Relaxed structures from a DFT study of cyclo[CCHCHCHCH] adsorbed on Si/Ti-terminated C54-TiSi2(131) (axes a < b < c)

They can include metastable forms and reference structures, such as a clean host or a free molecule. Learned potentials proposed many of the starting structures, and made any amorphous part.

A slab (C5H4Si48Ti24), relaxed in rev-vdW-DF2 with the first 36 atoms held:
81
Lattice="11.2998 0 0 -0.3276 9.7828 0 0 0 25" pbc="T T F"
Ti 2.534 0.134 6.02
Si -0.004 1.211 6
Si 8.731 2.317 6.04
Ti 6.192 3.394 6.02
Si 3.653 4.472 6
Si 1.088 5.578 6.04
Ti 9.849 6.655 6.02
Si 7.311 7.733 6
Si 4.746 8.839 6.04
Si 6.667 0.95 6.575
Si 4.103 2.057 6.615
Ti 1.564 3.134 6.596
Si 10.325 4.211 6.575
Si 7.76 5.317 6.615
Ti 5.221 6.395 6.596
Si 2.682 7.472 6.575
Si 0.117 8.578 6.615
Ti 8.879 9.656 6.596
Si 4.083 0.167 8.302
Si 1.518 1.274 8.342
Ti 10.279 2.351 8.322
Si 7.74 3.428 8.302
Si 5.175 4.535 8.342
Ti 2.636 5.612 8.322
Si 0.098 6.689 8.302
Si 8.832 7.796 8.342
Ti 6.294 8.873 8.322
Si 8.189 1.013 8.918
Ti 5.651 2.09 8.898
Si 3.112 3.168 8.878
Si 0.547 4.274 8.918
Ti 9.308 5.351 8.898
Si 6.769 6.428 8.878
Si 4.204 7.535 8.918
Ti 1.666 8.612 8.898
Si 10.427 9.69 8.878
Ti 3.051 1.32 10.649
Si 0.524 2.4 10.624
Si 4.169 5.641 10.61
Si 7.836 8.902 10.62
Si 5.611 0.248 10.665
Si 9.253 3.523 10.698
Ti 6.713 4.577 10.672
Si 1.604 6.782 10.68
Ti 10.362 7.849 10.675
Ti 9.742 1.035 11.174
Si 7.225 2.145 11.206
Si 10.872 5.404 11.178
Ti 5.747 7.564 11.209
Si 3.243 8.663 11.171
Si 0.634 9.779 11.247
Si 4.606 3.26 11.338
Ti 2.087 4.306 11.269
Si 8.268 6.504 11.282
Si 4.695 1.252 12.822
Ti 7.15 0.261 12.89
Ti 10.82 3.544 12.899
Si 5.577 5.689 12.886
Ti 3.149 6.812 12.868
Si 0.688 7.818 12.918
Si 2.063 2.425 12.981
Si 8.345 4.532 12.976
Si 9.287 9.004 12.954
Si 11.255 1.049 13.44
Ti 9.849 6.528 13.437
Ti 2.232 9.769 13.428
Si 8.791 2.091 13.478
Si 1.038 5.448 13.54
Si 7.283 7.543 13.471
Si 4.762 8.625 13.543
Ti 6.211 3.225 13.633
Si 3.485 4.417 13.696
C 4.559 3.786 15.114
H 4.223 1.578 15.376
C 4.896 2.43 15.438
C 5.713 4.573 15.489
H 5.764 5.66 15.485
C 6.231 2.378 15.907
C 6.742 3.706 15.929
H 6.762 1.484 16.227
H 7.73 4.006 16.273

A slab (C5H4Si48Ti24), relaxed in rev-vdW-DF2 with the first 36 atoms held:
81
Lattice="11.2998 0 0 -0.3276 9.7828 0 0 0 25" pbc="T T F"
Ti 2.534 0.134 6.02
Si -0.004 1.211 6
Si 8.731 2.317 6.04
Ti 6.192 3.394 6.02
Si 3.653 4.472 6
Si 1.088 5.578 6.04
Ti 9.849 6.655 6.02
Si 7.311 7.733 6
Si 4.746 8.839 6.04
Si 6.667 0.95 6.575
Si 4.103 2.057 6.615
Ti 1.564 3.134 6.596
Si 10.325 4.211 6.575
Si 7.76 5.317 6.615
Ti 5.221 6.395 6.596
Si 2.682 7.472 6.575
Si 0.117 8.578 6.615
Ti 8.879 9.656 6.596
Si 4.083 0.167 8.302
Si 1.518 1.274 8.342
Ti 10.279 2.351 8.322
Si 7.74 3.428 8.302
Si 5.175 4.535 8.342
Ti 2.636 5.612 8.322
Si 0.098 6.689 8.302
Si 8.832 7.796 8.342
Ti 6.294 8.873 8.322
Si 8.189 1.013 8.918
Ti 5.651 2.09 8.898
Si 3.112 3.168 8.878
Si 0.547 4.274 8.918
Ti 9.308 5.351 8.898
Si 6.769 6.428 8.878
Si 4.204 7.535 8.918
Ti 1.666 8.612 8.898
Si 10.427 9.69 8.878
Si 0.516 2.385 10.63
Si 4.165 5.649 10.629
Si 7.824 8.897 10.61
Si 5.601 0.244 10.658
Ti 3.046 1.328 10.68
Si 9.256 3.517 10.675
Ti 6.697 4.595 10.683
Si 1.617 6.768 10.676
Ti 10.35 7.851 10.659
Ti 9.72 1.039 11.193
Si 7.224 2.161 11.158
Ti 2.08 4.294 11.232
Si 10.876 5.41 11.174
Si 3.217 8.672 11.233
Si 0.951 0 11.282
Si 4.596 3.271 11.289
Si 8.263 6.522 11.289
Ti 5.728 7.554 11.271
Ti 7.184 0.306 12.837
Si 4.696 1.264 12.832
Si 0.629 7.831 12.838
Ti 10.791 3.529 12.874
Si 8.338 4.538 12.9
Ti 3.122 6.792 12.91
Si 1.984 2.446 13.019
Si 5.65 5.701 13.004
Si 9.325 9.007 13.003
Ti 6.227 3.245 13.436
Ti 9.859 6.514 13.444
Si 11.237 1.065 13.493
Si 8.774 2.102 13.522
Si 3.636 4.288 13.515
Si 1.045 5.384 13.472
Si 7.364 7.582 13.514
Si 4.973 8.656 13.551
Ti 2.225 9.713 13.603
C 3.816 8.794 15.025
H 2.551 6.907 15.056
C 2.627 8.006 15.17
C 3.818 0.316 15.544
H 4.502 1.158 15.606
C 1.596 8.812 15.74
C 2.469 0.316 15.978
H 0.59 8.489 15.992
H 1.946 1.156 16.43

A slab (C5H4Si48Ti24), relaxed in rev-vdW-DF2 with the first 36 atoms held:
81
Lattice="11.2998 0 0 -0.3276 9.7828 0 0 0 25" pbc="T T F"
Ti 2.534 0.134 6.02
Si -0.004 1.211 6
Si 8.731 2.317 6.04
Ti 6.192 3.394 6.02
Si 3.653 4.472 6
Si 1.088 5.578 6.04
Ti 9.849 6.655 6.02
Si 7.311 7.733 6
Si 4.746 8.839 6.04
Si 6.667 0.95 6.575
Si 4.103 2.057 6.615
Ti 1.564 3.134 6.596
Si 10.325 4.211 6.575
Si 7.76 5.317 6.615
Ti 5.221 6.395 6.596
Si 2.682 7.472 6.575
Si 0.117 8.578 6.615
Ti 8.879 9.656 6.596
Si 4.083 0.167 8.302
Si 1.518 1.274 8.342
Ti 10.279 2.351 8.322
Si 7.74 3.428 8.302
Si 5.175 4.535 8.342
Ti 2.636 5.612 8.322
Si 0.098 6.689 8.302
Si 8.832 7.796 8.342
Ti 6.294 8.873 8.322
Si 8.189 1.013 8.918
Ti 5.651 2.09 8.898
Si 3.112 3.168 8.878
Si 0.547 4.274 8.918
Ti 9.308 5.351 8.898
Si 6.769 6.428 8.878
Si 4.204 7.535 8.918
Ti 1.666 8.612 8.898
Si 10.427 9.69 8.878
Si 0.508 2.402 10.647
Si 4.173 5.641 10.61
Si 7.822 8.907 10.623
Si 5.599 0.262 10.679
Ti 3.045 1.336 10.679
Si 9.27 3.517 10.693
Ti 6.704 4.584 10.67
Si 1.621 6.778 10.668
Ti 10.361 7.845 10.671
Ti 9.723 1.031 11.192
Si 7.231 2.146 11.178
Si 10.872 5.406 11.222
Ti 5.733 7.565 11.204
Si 3.242 8.684 11.168
Si 0.948 0.004 11.252
Si 4.608 3.268 11.295
Ti 2.079 4.307 11.263
Si 8.255 6.523 11.269
Ti 7.127 0.28 12.886
Si 4.681 1.283 12.902
Si 8.303 4.557 12.863
Ti 3.198 6.826 12.854
Si 0.699 7.796 12.876
Si 2.035 2.447 12.961
Ti 10.785 3.568 12.998
Si 5.667 5.736 12.971
Si 9.253 8.983 12.952
Ti 2.543 0.001 13.439
Si 11.265 0.977 13.403
Si 8.723 2.107 13.494
Ti 6.215 3.261 13.451
Si 3.704 4.332 13.518
Si 1.264 5.438 13.524
Ti 9.834 6.51 13.508
Si 7.254 7.588 13.484
Si 4.761 8.648 13.527
C 0.094 5.054 14.92
H 0.2 2.876 15.454
C 10.947 3.812 15.496
C 10.556 6.085 15.532
H 10.802 7.16 15.535
C 9.889 4.076 16.403
C 9.649 5.45 16.426
H 9.371 3.324 16.995
H 8.908 5.967 17.034
